{"formula": "YPt2O6", "sg": "P-31m", "xc": "r2SCAN", "reflectance (λ = 450 nm) [%]": 21, "reflectance (λ = 550 nm) [%]": 20, "reflectance (λ = 633 nm) [%]": 16, "reflectance (λ = 650 nm) [%]": 15}
{"formula": "MgZn2Al", "sg": "Cmcm", "xc": "r2SCAN", "reflectance (λ = 450 nm) [%]": 80, "reflectance (λ = 550 nm) [%]": 76, "reflectance (λ = 633 nm) [%]": 71, "reflectance (λ = 650 nm) [%]": 72}
{"formula": "MgRuGa", "sg": "Pmmm", "xc": "r2SCAN", "reflectance (λ = 450 nm) [%]": 34, "reflectance (λ = 550 nm) [%]": 43, "reflectance (λ = 633 nm) [%]": 50, "reflectance (λ = 650 nm) [%]": 52}
{"formula": "HgSn4Se8", "sg": "R-3m", "xc": "r²SCAN+rVV10", "reflectance (λ = 450 nm) [%]": 34, "reflectance (λ = 550 nm) [%]": 30, "reflectance (λ = 633 nm) [%]": 26, "reflectance (λ = 650 nm) [%]": 25}
{"formula": "BaGaSbF", "sg": "P4/nmm", "xc": "r²SCAN+rVV10", "reflectance (λ = 450 nm) [%]": 31, "reflectance (λ = 550 nm) [%]": 44, "reflectance (λ = 633 nm) [%]": 36, "reflectance (λ = 650 nm) [%]": 34}
{"formula": "Ca2Ni3GaGe4", "sg": "P-4m2", "xc": "r2SCAN", "reflectance (λ = 450 nm) [%]": 39, "reflectance (λ = 550 nm) [%]": 48, "reflectance (λ = 633 nm) [%]": 49, "reflectance (λ = 650 nm) [%]": 49}
{"formula": "MgRh4Zn3", "sg": "R-3m", "xc": "r2SCAN", "reflectance (λ = 450 nm) [%]": 51, "reflectance (λ = 550 nm) [%]": 45, "reflectance (λ = 633 nm) [%]": 48, "reflectance (λ = 650 nm) [%]": 50}
{"formula": "Ra3GaN3", "sg": "P6_3/m", "xc": "r²SCAN+rVV10", "reflectance (λ = 450 nm) [%]": 27, "reflectance (λ = 550 nm) [%]": 25, "reflectance (λ = 633 nm) [%]": 24, "reflectance (λ = 650 nm) [%]": 24}
{"formula": "RuRhPt", "sg": "I4mm", "xc": "r2SCAN", "reflectance (λ = 450 nm) [%]": 75, "reflectance (λ = 550 nm) [%]": 77, "reflectance (λ = 633 nm) [%]": 79, "reflectance (λ = 650 nm) [%]": 79}
{"formula": "ThGe", "sg": "Fm-3m", "xc": "r2SCAN", "reflectance (λ = 450 nm) [%]": 44, "reflectance (λ = 550 nm) [%]": 41, "reflectance (λ = 633 nm) [%]": 42, "reflectance (λ = 650 nm) [%]": 43}
{"formula": "YVRu2", "sg": "P4/mmm", "xc": "r2SCAN", "reflectance (λ = 450 nm) [%]": 62, "reflectance (λ = 550 nm) [%]": 62, "reflectance (λ = 633 nm) [%]": 60, "reflectance (λ = 650 nm) [%]": 60}
{"formula": "Hf2AuAl", "sg": "P4/mmm", "xc": "r2SCAN", "reflectance (λ = 450 nm) [%]": 49, "reflectance (λ = 550 nm) [%]": 53, "reflectance (λ = 633 nm) [%]": 55, "reflectance (λ = 650 nm) [%]": 55}